crystal	space group	system	theory	result
caesium niobate	Pbcm	-	DFT-HSE06	theoretical band gap 5.62 eV
Ta2BCl2	P-3m1	-	r2SCAN+rVV10, from the Fermi surface	average Drude plasma frequency 4.25 eV
CrBe4C3	R-3m	-	DFT (LDA)	absorption length at 30.4 nm (TDDFT) 37.6 nm; absorption length at 58.4 nm (TDDFT) 8.3 nm; R(30.4 nm) from TDDFT 0.85 %; R(58.4 nm) from TDDFT 30.2 %
lanthanum polonide	Fm-3m	-	r2SCAN+rVV10	theoretical density 8.00 g/cm3; decomposition energy (negative if stable) -68 meV per atom; cohesive energy 4.82 eV/atom; DOS at EF 0.77 per eV per atom
beryllia	Pbam	temperature: 300, bands: hse06, carriers: holes, doping: 19	r2SCAN's bands fitted to HSE06's (with spin-orbit coupling)	bandgap of the input band structure (HSE06 with SOC) 9.35 eV
rubidium lithium gallium oxide Rb2Li3GaO4	Ibam	-	DFT-r2SCAN	static relative permittivity 10.6
scandium beryllium phosphide Sc3Be8P8	C2/m	-	DFT-r2SCAN	ΔHf -0.77 eV/atom
lanthanum cadmium hydride La2CdH2	I4/mmm	-	rev-vdW-DF2	theoretical density 6.25 g/cm3; decomposition energy (negative if stable) 7 meV per atom; DOS at EF 0.57 per eV per atom
zinc-blende gallium(III) arsenide	F-43m	-	DFT-HSE06	net spin moment 0.00 μB/atom
lithium silver telluride LiAgTe	P4/nmm	-	r2SCAN+rVV10	ΔHf -0.59 eV/atom
lanthanum platinum hydride LaPtH3	Cmcm	-	r2SCAN+rVV10	net spin moment 0.00 μB/atom
sodium sulphate	I-4	-	DFT-HSE06	theoretical band gap 6.73 eV
sodium ruthenium phosphide NaRu2P2	I4/mmm	-	DFT-r2SCAN	ΔHf -0.70 eV/atom
β-magnesium arsenide	P-3m1	-	a calculation of effective masses (r2SCAN on HSE06's structure, without spin-orbit coupling)	avg. mh* 0.32 m_e; conduction-band density of states effective mass 0.72 m_e; minimum directional electron effective mass 0.25 m_e; heaviest principal electron mass 0.35 m_e; splitting between the lowest and next conduction bands at the conduction band minimum 3.73 eV; m*_DOS,h 0.60 m_e
alpha-ZrNI	Pmmn	-	r2SCAN+D4	average volume per atom 24.6 Å3/atom
intermetallic LaRh4Al6	P-6m2	-	DFT-r2SCAN	average volume per atom 16.5 Å3/atom